Calculated properties

## amorphous 3:1:1 indium-gallium-zinc oxide, Ga atom (neighbours O at 1.85, 1.87, 1.89, 2.05 and 2.06 Å; nearest metal Zn at 2.90 Å), defect-free, quenched sample 3
r2SCAN ΔSCF results
remark: not checked against measurements; a learned potential made the glass
ΔE<sub>B</sub>(Ga 2p) with respect to the pristine-film Ga average: 0.06 eV

## wurtzite GaN [P63mc], Ir on Ga's site, charge +2, no free-carrier scattering, 1e20 defects/cm³
r2SCAN + T-matrix and Boltzmann transport results
remark: this method missed its lab check on dopants that give free carriers; the defect's scattering is probably a little low
lattice thermal conductivity perpendicular to the c axis at 300 K: 86.2 W m-1 K-1
phonon thermal conductivity parallel to the c-axis at T = 300 K: 82.1 W m-1 K-1

## amorphous InGaZnO4
HSE06 results
remark: a learned potential made the glass
In weight in the lowest unoccupied state: 23 %
Ga weight in the lowest unoccupied state: 12 %
Zn weight in the lowest unoccupied state: 15 %
O weight in the lowest unoccupied state: 51 %

## gas-phase dissociation ZnMe2(PH3) → ZnMe(PH3) + CH3
B2GP-PLYP-D3(BJ)//ωB97X-D3(BJ) results
remark: not checked against measurements
BDE(0 K): 3.09 eV